Compound	Symmetry	Case	Functional	Result
Zn2Ga3Ge5	No. 5	-	r²SCAN	ΔEf 0.08 eV per atom
RuIr2O7	No. 15	-	r2SCAN+rVV10	magnetization M 0.00 μB/atom
MoFe3Al6Si2	No. 129	-	r²SCAN	ΔEf -0.28 eV per atom
CuHfO3	No. 2	-	r²SCAN	calculated direct band gap 1.67 eV
ZnFeO2	Cm	-	r2SCAN+U	calculated direct band gap 0.33 eV
Cu2FeAlSe4	No. 121	-	HSE	calculated energy band gap 1.16 eV
AlSiSe3	No. 162	-	diffusion Monte Carlo on cohesion (with LDA's fixed nodes, against r2SCAN+rVV10)	DMC correction to the cohesive energy -0.12 eV per atom
Fr2AgInBr6	No. 225	-	HSEsol	calculated direct band gap 1.26 eV; density 5.79 g/cc; decomposition energy (negative if stable) 1 meV per atom
SrAuSnF7	No. 67	-	r²SCAN	ΔEf -2.73 eV per atom
MnGeBO5	No. 58	-	r2SCAN+U	site magnetic moment (max.) 3.20 Bohr magnetons; saturation magnetization 0.00 T; energy advantage of parallel spin alignment over the best alternative arrangement -31 meV per magnetic atom
Mo19O49	No. 1	-	r2SCAN+U	decomposition energy (negative if stable) 40 meV per atom
SrRh2Se4	No. 29	-	r²SCAN	ΔEf -1.00 eV per atom
Fe2AlO4	No. 74	transition: Néel	r2SCAN+U fit to orders	Curie–Weiss temperature ΘCW from exchange parameters fitted to magnetic orderings 138 K
Ga5BiP4	No. 31	-	r2SCAN+rVV10	ΔEf -0.38 eV per atom
LaVP2	Cmm2	-	r2SCAN+rVV10	density 5.07 g/cc; decomposition energy (negative if stable) 62 meV per atom; energy of cohesion 5.38 eV per atom; total DOS at the Fermi energy 0.16 per eV per atom
Al3O4(OH)	No. 9	-	r²SCAN	incompressibility 211 GPa